First-principles data

We ran MS2 on LuCsC₂O₆ (space group C2/c, monoclinic) (at a pressure of 20 GPa) and found that its volume is 11.2 Å³ per atom.
When rock-salt TaC is calculated with r2SCAN (remark: without LO-TO splitting), the top optical phonon is 534 cm⁻¹.
When Nb₂CaSrO₆ (space group P4/mmm, tetragonal) is calculated with PBEsol, the density of states within about 0.2 eV of the Fermi level is 0.232 states/eV per atom.
When GeSc₂Te₄ (space group I-4m2, tetragonal) is calculated with PET-MAD-S 1.6 (machine-learned potential), the lowest optical phonon at the zone centre (negative if imaginary) is -69.90 cm⁻¹.
We ran LDA on NbHf₂IrO₈ (space group Cmm2, orthorhombic) ([100] axis strained uniaxially by -2.4%) and found that its longest distance from Hf to its first shell of neighbours is 2.100 Å and its mean transverse strain is 0.411 %.
When Pb₄AuPd₃Na₄ (space group C222, orthorhombic) is calculated with PBE (remark: doubtful: it includes the strain energy of another functional's geometry), the energy of formation is -0.27 eV per atom.
We ran r2SCAN on GaInO₃ (space group R3c, rhombohedral) ([0001] axis strained uniaxially by +4.5%) and found that its mean electron mass is 0.20 electron masses.
When PdPtSi₂ (space group P2₁/m, monoclinic) ([100] axis strained uniaxially by -1%) is calculated with PBEsol, the volume is 14.7 Å³ per atom.
When a 2D sheet of Ge₂CO₂ (isotropic in-plane strain of -3%) is calculated with PBE0@PBE, the electron affinity is 4.82 eV.
When BiNaS₂ (space group R-3m, rhombohedral) (at a pressure of 3 GPa) is calculated with PBEsol, the change in volume is -5.884 %.
When InNbO4 (space group P-4m2) (at 6 GPa) is calculated with r2SCAN (remark: doubtful), the mean electron mass is 0.73 electron masses.
When TiMoN₂ (space group P4/mmm, tetragonal) is calculated with rev-vdW-DF2, the density of states within about 0.2 eV of the Fermi level is 0.595 states/eV per atom, the mean Fermi velocity is 5.421 10⁵ m/s, the shear modulus (Hill average) is 122.7 GPa, the Young's modulus (Hill average) is 325.3 GPa, the elastic constant C11 is 454.6 GPa and the elastic constant C12 is 332.7 GPa.